DFT results

At the DFT (PBEsol) level, CuSc₆Te₂ (#189) shows a volume per atom of 21.1 Å^3/atom.
According to DFT (r2SCAN), V6CoRh (Pm-3) has a volume per atom of 12.9 Å^3/atom.